{"compound": "ordered Ga0.5Al0.5BSb2", "space_group": "Cm", "method": "SCAN+rVV10", "remark": "doubtful: it includes the strain energy of another functional's geometry", "formation enthalpy [eV/atom]": 0.23}
{"compound": "Sr3Se2Te", "space_group": "P-3m1", "method": "r²SCAN", "formation enthalpy [eV/atom]": -2.25}
{"compound": "Ga7P4As3", "space_group": "R3m", "method": "optB88-vdW", "remark": "doubtful: it includes the strain energy of another functional's geometry", "formation enthalpy [eV/atom]": -0.37}
{"compound": "MgSc2SnN4", "space_group": "I-42m", "method": "PET-OMat-S (machine-learned potential)", "formation enthalpy [eV/atom]": -1.01}